BaMg2FeH8 (#164)
functional: r2SCAN meta-GGA
mean atomic volume: 10 Å³ per atom

Hg3Zn3Se2S2Te2 (#8)
functional: HSE06 hybrid DFT
mean atomic volume: 27 Å³ per atom

Rb3KNa2Li2Te4 (#42)
functional: PET-OMat-S (machine-learned potential)
mean atomic volume: 35 Å³ per atom

Ta2RuPdSn2 (I-42d)
functional: MACE-MPA-0 (machine-learned potential)
mean atomic volume: 20 Å³ per atom